orthorhombic Au3 Dy2 Ga5 (Ibam) was studied in r²SCAN, where its ρ_calc equals 10.93 g/cm³, its E_hull (compound itself excluded from the hull) equals -5 meV per atom and its electronic density of states at the Fermi level N(E_F) equals 0.33 per eV per atom.

Within G0W0 from r²SCAN, monoclinic LaTaO4 (P21/c) is found to have a calculated E_g (G0W0) of 5.49 eV.